1. bare Si(100), with buckled dimers (p(2×2)), C atom (bonded to H, C and S, and to Si of the surface; one of 2 alike) of intact adsorbed thiophene, coverage 0.85 per nm²: PBEsol ΔSCF on r²SCAN+rVV10 geometries (remark: its lab check passed, but had no case like this) binding energy Eb of the carbon 1s level with respect to the vacuum level of the surface without adsorbates (calibrated to one measured line) 289.72 eV
2. silanol-terminated SiO2 (α-cristobalite, (101) face) with 4.9 single ≡Si–OH sites per nm², C atom (in C3H10HfNO2; bonded to 3 H and N) of the adsorbed product of the step O-Hf(NEtMe)2(OH)* + H2O → O-Hf(NEtMe)(OH)2* + HNEtMe (earlier: Hf(NEtMe)4 binds at O-H and loses NEtMe as HNEtMe, then H2O replaces the grafted group's NEtMe with OH, releasing HNEtMe), adsorbate coverage of 0.61 per nm²: PBEsol ΔSCF on r²SCAN+rVV10 geometries (remark: its lab check passed, but had no case like this; the product may have lower forms) binding energy Eb of the carbon 1s level with respect to the vacuum level of the surface without adsorbates (calibrated to one measured line) 291.22 eV
3. (-111)-oriented monoclinic HfO2 after surface hydroxylation (2.3 × 10¹⁴ terminal and 2.3 × 10¹⁴ bridging OH groups/cm²), C atom (in C9H17HfN2; bonded to 3 H and N; one of 4 alike) of the adsorbed product of the step O-H* + HfCp(NMe2)3 → O-Hf(C5H5)(NMe2)2* + HNMe2, adsorbate coverage of 0.76 per nm²: PBEsol ΔSCF on r²SCAN+rVV10 geometries (remark: its lab check passed, but had no case like this; the product may have lower forms) binding energy Eb of the carbon 1s level with respect to the vacuum level of the surface without adsorbates (calibrated to one measured line) 290.18 eV
4. bare Ru(0001), C atom (in C12H10Mo; bonded to H and 2 C, and to Ru of the surface) of reacted Mo(C6H6)2 (split into C12H10Mo (on Ru) and 2 × H (on Ru)), coverage 0.99 per nm²: RPBE ΔSCF on r²SCAN+rVV10 geometries (remark: its lab check passed, but had no case like this; other products may be lower) EB(C 1s) (EF = 0, calibrated to one experimental line) 284.34 eV
5. Ir(111), with a quarter layer of O in fcc hollows (2×2), C atom (bonded to H and 2 O) of intact adsorbed HCOOH, coverage 0.98 per nm²: r²SCAN ΔSCF on r²SCAN+rVV10 geometries EB(C 1s) (EF = 0, calibrated to one experimental line) 287.56 eV
6. bare RuAl (110) substrate, C atom (in C10H9Co2O4; bonded to C and 2 Co, and to 2 Ru of the surface) of reacted dicobalt hexacarbonyl tert-butylacetylene (split into C10H9Co2O4 (on Al and Ru), 2 × CO (on Ru) and H (on Ru)), adsorbate coverage of 1.00 per nm²: PBEsol ΔSCF on r²SCAN+rVV10 geometries (remark: its lab check passed, but had no case like this; other products may be lower) EB(C 1s) (EF = 0, calibrated to one experimental line) 284.32 eV
7. CoSi2(111) (bare, Si-Co-Si termination), C atom (bonded to H and 2 C, and to Si and Co of the surface; one of 6 alike) of intact adsorbed benzene, adsorbate coverage of 0.91 per nm²: PBEsol ΔSCF on r²SCAN+rVV10 geometries (remark: its lab check passed, but had no case like this) EB(C 1s) (EF = 0, calibrated to one experimental line) 284.95 eV
8. bare AlN(10-10), C atom (bonded to 2 H, O and C) of intact adsorbed EtOH, coverage 1.08 per nm²: HSE06 ΔSCF on r²SCAN+rVV10 geometries (remark: its lab check passed, but had no case like this; at best metastable, as a reacted form is lower) binding energy Eb of the carbon 1s level with respect to the vacuum level of the surface without adsorbates (calibrated to one measured line) 292.44 eV
9. bare monoclinic ZrO2(-111), C atom (in C2H3O2; bonded to 2 O and C) of reacted acetic acid (split into C2H3O2 (on Zr) and H (on O)), coverage 0.75 per nm²: PBEsol ΔSCF on r²SCAN+rVV10 geometries (remark: its lab check passed, but had no case like this; other products may be lower; less sure, as electrons probably drifted into a level that the hole pulls down) binding energy Eb of the carbon 1s level with respect to the vacuum level of the surface without adsorbates (calibrated to one measured line) 293.74 eV
10. bare TiN (100) substrate, C atom (bonded to 3 H and N; one of 6 alike) of intact adsorbed ZrCp(NMe2)3, adsorbate coverage of 0.86 per nm²: PBEsol ΔSCF on r²SCAN+rVV10 geometries (remark: its lab check passed, but had no case like this) EB(C 1s) (EF = 0, calibrated to one experimental line) 286.10 eV
11. clean Cu(111) surface, C atom (bonded to 3 H and C; one of 2 alike) of intact adsorbed iPrOH, adsorbate coverage of 1.14 per nm²: r²SCAN ΔSCF on r²SCAN+rVV10 geometries (remark: the hole is probably overscreened in this small cell) EB(C 1s) (EF = 0, calibrated to one experimental line) 284.87 eV
12. gaseous benzaldehyde, C atom (bonded to H, O and C), one molecule in free space: HSE06 ΔSCF on r²SCAN+rVV10 geometries C 1s XPS binding energy on the vacuum scale with single-line experimental calibration 293.25 eV, C 1s core-level shift with respect to C bound to 4 H atoms in gaseous CH4 2.41 eV
13. gaseous (tert-butylimido)tris(diethylamido)niobium (Nb(NtBu)(NEt2)3), C atom (bonded to 2 H, N and C; one of 6 alike), one molecule in free space: RPBE ΔSCF on r²SCAN+rVV10 geometries (remark: its lab check passed, but lacked some of these elements) C 1s XPS binding energy on the vacuum scale with single-line experimental calibration 290.65 eV, C 1s core-level shift with respect to C bound to 4 H atoms in gaseous CH4 -0.19 eV
14. bare NiAl (110) substrate, C atom (bonded to 3 H and C) of intact adsorbed EtOH, adsorbate coverage of 1.08 per nm²: r²SCAN ΔSCF on r²SCAN+rVV10 geometries (remark: its lab check passed, but had no case like this; the hole is probably overscreened in this small cell) EB(C 1s) (EF = 0, calibrated to one experimental line) 285.61 eV
15. gaseous tris(ethylcyclopentadienyl)yttrium (Y(EtCp)3), C atom (bonded to 3 C and Y; one of 3 alike), isolated molecule: HSE06 ΔSCF on r²SCAN+rVV10 geometries (remark: its lab check passed, but lacked some of these elements) C 1s XPS binding energy on the vacuum scale with single-line experimental calibration 289.60 eV, C 1s core-level shift with respect to C bound to 4 H atoms in gaseous CH4 -1.24 eV
16. Si0.5Ge0.5(100)-(2×1), with one H on each dimer atom, C atom (in C12H15Ru; bonded to H and 2 C; one of 3 alike) of reacted (benzene)(1,3-cyclohexadiene)ruthenium (turned into C12H15Ru (with H from the slab, on Si)), coverage 0.82 per nm²: r²SCAN ΔSCF on r²SCAN+rVV10 geometries (remark: its lab check passed, but had no case like this; one random arrangement of the alloy; other products may be lower; less sure, as electrons probably drifted into a level that the hole pulls down) binding energy Eb of the carbon 1s level with respect to the vacuum level of the surface without adsorbates (calibrated to one measured line) 289.47 eV
17. (0001) surface of β-Si3N4 with NH2 and NH coverages of 6.0 and 6.0 nm⁻², C atom (in C4H11NSi; bonded to 2 H, N and C) of the adsorbed product of the step N-SiH2(NEt2)* + H → N-SiH2(NEtCHMe)* + H2 (earlier: SiH2(NEt2)2 binds at N-H and loses NEt2 as HNEt2), adsorbate coverage of 0.67 per nm²: r²SCAN ΔSCF on r²SCAN+rVV10 geometries (remark: its lab check passed, but had no case like this; the product may have lower forms) binding energy Eb of the carbon 1s level with respect to the vacuum level of the surface without adsorbates (calibrated to one measured line) 290.05 eV
18. hydroxyl-terminated α-Al2O3(0001) at a bridging OH coverage of 15.3 nm⁻², C atom (bonded to 3 H and B; one of 3 alike) of intact adsorbed BMe3, adsorbate coverage of 0.73 per nm²: HSE06 ΔSCF on r²SCAN+rVV10 geometries (remark: its lab check passed, but had no case like this) binding energy Eb of the carbon 1s level with respect to the vacuum level of the surface without adsorbates (calibrated to one measured line) 287.90 eV
19. gaseous imidazole, C atom (bonded to H and 2 N), one molecule in free space: RPBE ΔSCF on r²SCAN+rVV10 geometries C 1s XPS binding energy on the vacuum scale with single-line experimental calibration 291.78 eV, C 1s core-level shift with respect to C bound to 4 H atoms in gaseous CH4 0.94 eV
20. OH-terminated amorphous InGaZnO4 (6.9 OH nm⁻²), C atom (in C2H6GaO; bonded to 3 H and C) of the adsorbed product of the step O-GaEt2* + H2O → O-GaEt(OH)* + C2H6 (earlier: GaEt3 binds at O-H and loses Et as C2H6), adsorbate coverage of 0.86 per nm²: HSE06 ΔSCF on r²SCAN+rVV10 geometries (remark: its lab check passed, but had no case like this; one small patch, and a learned potential made the glass; the surface is metastable, as it has a lower form; the product may have lower forms) binding energy Eb of the carbon 1s level with respect to the vacuum level of the surface without adsorbates (calibrated to one measured line) 290.16 eV
21. (0001) face of hexagonal-phase La2O3 after hydroxylation, with OH at an areal density of 10.0 nm⁻², C atom (in CH3O3S; bonded to 3 H and S) of the adsorbed product of the step OH* + MeSO3H → O3SMe* + H2O, adsorbate coverage of 0.83 per nm²: HSE06 ΔSCF on r²SCAN+rVV10 geometries (remark: its lab check passed, but had no case like this; one of several forms of this termination; the surface is metastable, as it has a lower form; the product may have lower forms; a little less sure, as it converged slowly) binding energy Eb of the carbon 1s level with respect to the vacuum level of the surface without adsorbates (calibrated to one measured line) 290.32 eV
22. Mo(110) with half a monolayer of O adsorbed at three-fold hollows in a (2×1) pattern, C atom (in C6H16NSi; bonded to 3 H and C; one of 4 alike) of reacted SiH3(NiPr2) (split into C6H16NSi (on O) and H (on Mo)), adsorbate coverage of 0.89 per nm²: r²SCAN ΔSCF on r²SCAN+rVV10 geometries (remark: its lab check passed, but had no case like this; other products may be lower; the hole is probably overscreened in this small cell) EB(C 1s) (EF = 0, calibrated to one experimental line) 285.34 eV
23. clean Rh(111) surface, C atom (in C2H5S; bonded to 3 H and C) of reacted EtSH (split into C2H5S (on Rh) and H (on Rh)), adsorbate coverage of 1.01 per nm²: r²SCAN ΔSCF on r²SCAN+rVV10 geometries (remark: its lab check passed, but had no case like this; other products may be lower) EB(C 1s) (EF = 0, calibrated to one experimental line) 284.90 eV
24. gaseous pyridine, C atom (bonded to H and 2 C; the higher in binding energy of 2 such), isolated molecule: PBEsol ΔSCF on r²SCAN+rVV10 geometries C 1s XPS binding energy on the vacuum scale with single-line experimental calibration 291.09 eV, C 1s core-level shift with respect to C bound to 4 H atoms in gaseous CH4 0.25 eV